beta-Si3N4, O_{N}-Hf_{Si} complex, charge 0, spin 1/2, on the N site with 3 Si at a mean 1.73 Å, about Cs symmetry, nucleus: Si with 4 N at 1.66 to 1.76 Å, 3.05 Å from the atom with the most spin, mean of 2 alike / DFT-HSE06 (remark: this charge is never the stable one; the isotropic part lacks core polarization) / smallest-magnitude principal value of the ²⁹Si hyperfine tensor: -52.8 MHz / intermediate-magnitude principal value of the ²⁹Si hyperfine tensor: -53.2 MHz / largest-magnitude principal value of the ²⁹Si hyperfine tensor: -61.6 MHz
4H-SiC, Os_{Si} center, 4H polytype, charge -1, spin 1/2, on the hexagonal site of Si, about Cs symmetry, nucleus: Si with 4 C at 1.85 to 1.90 Å, 3.09 Å from the atom with the most spin, mean of 2 alike / DFT-HSE06 (remark: the isotropic part lacks core polarization) / smallest-magnitude principal value of the ²⁹Si hyperfine tensor: -17.4 MHz / intermediate-magnitude principal value of the ²⁹Si hyperfine tensor: -18.4 MHz / largest-magnitude principal value of the ²⁹Si hyperfine tensor: -22.3 MHz